Sr4AuAsS2 [I4/mmm] | r2SCAN | ΔEf: -1.7 eV per atom
CaFe2Al3 [P6/mmm, hexagonal] | r2SCAN | ΔEf: -0.2 eV per atom